Crystal  Case  Method  Remark  O K-edge absorption cross section at the 1st of 3 peaks [Mb]  σ<sub>abs</sub> at O K-edge peak 2 of 3 [Mb]  σ<sub>peak</sub> (O K-edge XAS, peak 3 of 3) [Mb]
amorphous In-Zn oxide (In:Zn = 2:1)  O atom (neighbours Zn at 2.12 Å (which has 4 O), In at 2.12 Å (6 O), In at 2.19 Å (6 O), In at 2.30 Å (6 O)), defect-free, quenched sample 6, 1 eV broadening, energy scale calibrated to ZnO's measured peak  r2SCAN with a full core hole  not checked against measurements; a learned potential made the glass  1.20  0.83  0.54